Simulation summary

With DFT (PBEsol), we obtain for Pt3Pd (Pm-3m) a bulk modulus of 269 GPa.
With DFT (PBEsol), we obtain for Sr6Li2SbAsO12 (R-3) a bulk modulus of 102 GPa.
With DFT (PBE), we obtain for WSiC2 (R3m) a bulk modulus of 221 GPa.
With PBE+D3(BJ), we obtain for Zn2PBr (P3m1) a bulk modulus of 37 GPa.
With PET-OMat-S (machine-learned potential), we obtain for In2GaAlSeS5 (P1) a bulk modulus of 74 GPa.
With SevenNet-l3i5 (machine-learned potential), we obtain for NaLiAl2O4 (C2/m) a bulk modulus of 136 GPa.
With rigid-ion Morse (force field), we obtain for Mg2SiGeO6 (R3) a bulk modulus of 202 GPa.
With DFT (PBE), we obtain for S (Pm-3m) a bulk modulus of 83 GPa. Measurements on S (orthorhombic, Fddd) find a bulk modulus of 7.7 GPa.
Calculations on Pb8TeSSe6 (P2/m) with GFN1-xTB (tight binding) yield a bulk modulus of 98 GPa.
Calculations on Ga4AsP3 (P-43m) with GFN1-xTB (tight binding) yield a bulk modulus of 66 GPa.
With DFT (PBEsol), we obtain for B4As3N (P-43m) a bulk modulus of 169 GPa.
Calculations on TiHf5N6 (P-3m1) with RPBE yield a bulk modulus of 246 GPa.
Calculations on BiSbSTe2 (R3m) with MACE-MPA-0+D3(BJ) (machine-learned potential) yield a bulk modulus of 39 GPa.
Calculations on AlInCuMn (P4mm) with SevenNet-0 (machine-learned potential) yield a bulk modulus of 87 GPa.
Calculations on Cs2IBr (P4/mmm) with DFT (PBEsol) yield a bulk modulus of 11 GPa.
Calculations on antiperovskite Ca3SnO (Pm-3m) with DFT (PBE) yield a bulk modulus of 54 GPa.